Computed values

formula	symmetry	functional	atomic volume [Å³/atom]
MgRh<sub>2</sub>Zn	Fm-3m, no. 225	r²SCAN	14
Li<sub>4</sub>ScTeBr<sub>5</sub>	C2/m, no. 12	r²SCAN	25